Simulation summary

Formula & Space group & Case & Method & Remark & Conduction-band effective mass [m_0] \\
\hline
Ta$_2$ScYO$_8$ & P2 & [010] axis strained uniaxially by +0.8% & PBEsol & doubtful & 1.72 \\